{"compound": "the Si-terminated fluorite CoSi2(111) / 3.3 C atoms per nm² / Si-terminated fluorite CoSi2(111) junction", "system": "listed from the bottom up, close-packed rows parallel, the two leads aligned", "method": "RPBE", "remark": "the same calculation in r2SCAN missed its lab check; an idealized interface; a lower structure may exist", "separation energy per unit area at the weakest plane [J/m2]": 2.53}
{"compound": "the Σ29 (520)[001] symmetric tilt grain boundary in CsCl-type RuAl", "method": "r2SCAN meta-GGA", "remark": "not checked against measurements; a lower structure may exist", "W_sep (work of separation) [J/m2]": 3.71}
{"compound": "the Σ57 (445)[1-10] symmetric tilt grain boundary in CsCl-type RhAl", "method": "r2SCAN meta-GGA", "remark": "not checked against measurements; a lower structure may exist", "W_sep (work of separation) [J/m2]": 3.16}
{"compound": "Σ55 (9-52)[11-2] symmetric tilt grain boundary in bcc Mo", "method": "RPBE", "remark": "not checked against measurements", "W_sep (work of separation) [J/m2]": 3.84}
{"compound": "Σ89 (994)[1-10] symmetric tilt grain boundary in bcc W", "method": "r2SCAN meta-GGA", "remark": "not checked against measurements", "W_sep (work of separation) [J/m2]": 4.75}
{"compound": "Al3Sc(111)/F/Al3Sc(111) contact (L1_2 leads, 3.5 F atoms/nm²)", "system": "bottom layer named first, in-plane close-packed rows parallel, upper lead aligned with lower lead", "method": "DFT (PBEsol)", "remark": "the same calculation in r2SCAN missed its lab check; an idealized interface; the parted faces rebuild", "separation energy per unit area at the weakest plane [J/m2]": 1.90}
{"compound": "Σ61 (650)[001] symmetric tilt grain boundary in fcc Rh", "method": "r2SCAN meta-GGA", "remark": "not checked against measurements; a lower structure may exist; may depend on the cell's size", "W_sep (work of separation) [J/m2]": 4.36}
{"compound": "Σ13 (320)[001] symmetric tilt grain boundary in diamond-cubic C", "method": "HSE06 hybrid DFT", "remark": "not checked against measurements", "W_sep (work of separation) [J/m2]": 8.51}
{"compound": "Σ59 (553)[1-10] symmetrical tilt grain boundary in face-centered cubic aluminum", "method": "RPBE", "remark": "not checked against measurements", "W_sep (work of separation) [J/m2]": 1.23}
{"compound": "Σ11 [1-10] asymmetric tilt boundary with (995)/(-3 -3 13) boundary planes in FCC Cu", "method": "r2SCAN meta-GGA", "remark": "not checked against measurements; the work of separation may be too high; may not be converged; may depend on the cell's size", "W_sep (work of separation) [J/m2]": 3.00}
{"compound": "the (115)[1-10] symmetric tilt grain boundary in C11b MoSi2", "method": "RPBE", "remark": "not checked against measurements", "W_sep (work of separation) [J/m2]": 2.80}
{"compound": "the fcc Ir(111) / 6.9 H atoms per nm² / fcc Ir(111) junction", "system": "listed from the bottom up, close-packed rows parallel, the two leads aligned", "method": "r2SCAN meta-GGA", "remark": "this method missed its lab check; an idealized interface", "separation energy per unit area at the weakest plane [J/m2]": 4.11}
{"compound": "Σ5 (430)/(100)[001] asymmetric tilt grain boundary in CsCl-type NiAl", "method": "RPBE", "remark": "not checked against measurements", "W_sep (work of separation) [J/m2]": 2.60}
{"compound": "Σ9 (111)/(-1-15)[1-10] asymmetric tilt grain boundary in bcc Ta", "method": "RPBE", "remark": "not checked against measurements; may depend on the cell's size", "W_sep (work of separation) [J/m2]": 3.78}
{"compound": "Σ3 (22-1)/(001)[1-10] asymmetric tilt grain boundary in fluorite NiSi2", "method": "DFT (PBEsol)", "remark": "not checked against measurements", "W_sep (work of separation) [J/m2]": 2.67}
{"compound": "Σ3(771)/(113)[1-10] asymmetric tilt GB in diamond cubic Si", "method": "DFT (PBEsol)", "remark": "not checked against measurements; may not be converged", "W_sep (work of separation) [J/m2]": 2.69}